Computed values

compound, space group, case, method, result
Au2CdGeS4, "Pmn21, orthorhombic", in the Ag2CdGeS4 lattice, DFT (r2SCAN), median energy of optical excitations 5.148 eV
HgZn6S7, R3m, -, DFT-PBEsol, median energy of optical excitations 5.870 eV
LaCu2BiO2Se2, "Cmm2, orthorhombic", in the LaCu2BiO2Te2 lattice, DFT-PBEsol, median energy of optical excitations 2.927 eV
CuPN2, "I-42d, tetragonal", -, DFT (r2SCAN), median energy of optical excitations 8.433 eV
LaAlSe2, "Cm, monoclinic", P = 3 GPa, MS2, median energy of optical excitations 3.174 eV
Sn3HfS3Se5, P3m1, -2% biaxial strain in the (0001) plane, r2SCAN+rVV10, "median energy of optical excitations 5.021 eV; elastic strain energy 9.897 meV per atom; average in-plane normal stress (+ tensile, − compressive) -3.233 GPa"
HgN4H8Cl2, "C2/m, monoclinic", in the ZnN4H8Cl2 lattice, DFT-PBEsol, median energy of optical excitations 9.068 eV
ordered Mg0.5Cd0.5Se, "Amm2, orthorhombic", -, DFT (r2SCAN), median energy of optical excitations 6.041 eV
SrCa2MoN4, "Pmn21, orthorhombic", -, DFT-PBEsol, median energy of optical excitations 5.645 eV
double perovskite Ba2YSbO6, "Fm-3m, cubic", -, DFT-PBEsol, median energy of optical excitations 8.643 eV
zinc-blende MgSe, -, "+3% equibiaxial strain in (001), other strain components zero", mBJ, median energy of optical excitations 7.123 eV
K2MgCl2I2, I4/mmm, -, G0W0+BSE, median energy of optical excitations 8.459 eV